Calculated properties

## orthorhombic Ag3PS4(010) contacted by fcc Pt(111)
r²SCAN+rVV10 with HSE06 band edges results
remark: this method failed a lab check: a barrier's change between two metals on one substrate
Φ_Bn: 1.32 eV
Φ_Bp: 0.973 eV

## perovskite CaSnO3(001) contacted by cubic SrHg(110)
r²SCAN+rVV10 with HSE06 band edges results
remark: this method failed a lab check: a barrier's change between two metals on one substrate
Φ_Bn: 0.704 eV
Φ_Bp: 3.50 eV

## monoclinic HfS3(001) contacted by tetragonal Ta2Si(101)
r²SCAN+rVV10 with HSE06 band edges results
remark: this method failed a lab check: a barrier's change between two metals on one substrate
Φ_Bn: 0.223 eV
Φ_Bp: 1.71 eV

## Pd2Si/InAlAs2(001) interface
r²SCAN with HSE06 band edges results
remark: this method failed a lab check: a barrier's change between two contacts on one III–V crystal; this method failed a lab check: a barrier's change between two nitrides or other such compounds on Si or Ge
Φ_Bn: 0.627 eV
Φ_Bp: 0.733 eV

## monoclinic TiS3(001) contacted by tetragonal NbAs(001)
r²SCAN+rVV10 with HSE06 band edges results
remark: this method failed a lab check: a barrier's change between two metals on one substrate
Φ_Bn: 0.130 eV
Φ_Bp: 0.957 eV

## Pnnm NiSb2(010) on 4H SiC(11-20)
r²SCAN+rVV10 with HSE06 band edges results
remark: this method failed a lab check: a barrier's change between two metals on one substrate
Φ_Bn: 1.67 eV
Φ_Bp: 1.47 eV

## cubic BaS(100) contacted by tetragonal Ti5Si4(001)
r²SCAN+rVV10 with HSE06 band edges results
remark: this method failed a lab check: a barrier's change between two metals on one substrate
Φ_Bn: 0.347 eV
Φ_Bp: 2.72 eV

## wurtz-stannite Cu2CdSiSe4(010) contacted by cubic HfRu(100)
r²SCAN+rVV10 with HSE06 band edges results
remark: this method failed a lab check: a barrier's change between two metals on one substrate
Φ_Bn: 0.605 eV
Φ_Bp: 0.969 eV

## hexagonal CdS(10-10) contacted by cubic LaTe(100)
r²SCAN+rVV10 with HSE06 band edges results
remark: this method failed a lab check: a barrier's change between two metals on one substrate
Φ_Bn: -0.181 eV
Φ_Bp: 2.37 eV

## Cr3Si/CdSe(000-1) interface
r²SCAN with HSE06 band edges results
remark: this method failed a lab check: a barrier's change between two contacts on one III–V crystal; this method failed a lab check: a barrier's change between two nitrides or other such compounds on Si or Ge
Φ_Bn: 0.0414 eV
Φ_Bp: 1.37 eV

## Ir(001) bonded to Al2O3(100) (β-gallia type)
r²SCAN+rVV10 with HSE06 band edges results
Φ_Bn: 3.24 eV

## orthorhombic P2O5(100) contacted by rhombohedral Ni3S2(01-12)
r²SCAN+rVV10 with HSE06 band edges results
remark: this method failed a lab check: a barrier's change between two metals on one substrate
Φ_Bn: 0.979 eV
Φ_Bp: 6.63 eV

## Sb/InGaP2(110) interface
r²SCAN with HSE06 band edges results
remark: this method failed a lab check: a barrier's change between two contacts on one III–V crystal; this method failed a lab check: a barrier's change between two nitrides or other such compounds on Si or Ge
Φ_Bn: 0.842 eV
Φ_Bp: 0.891 eV

## Pm-3m NdHg(100) on I-42m Cu2CdSiTe4(001)
r²SCAN+rVV10 with HSE06 band edges results
remark: this method failed a lab check: a barrier's change between two metals on one substrate; 4f levels left out
Φ_Bn: 0.672 eV
Φ_Bp: 0.468 eV

## tetragonal ZnF2(110) contacted by fcc Ag(100)
r²SCAN+rVV10 with HSE06 band edges results
remark: this method failed a lab check: a barrier's change between two metals on one substrate
Φ_Bn: 0.909 eV
Φ_Bp: 5.24 eV

## hexagonal MoS2(0001) contacted by hexagonal Sm(0001)
r²SCAN+rVV10 with HSE06 band edges results
remark: this method failed a lab check: a barrier's change between two metals on one substrate; 4f levels left out
Φ_Bn: 0.524 eV
Φ_Bp: 0.922 eV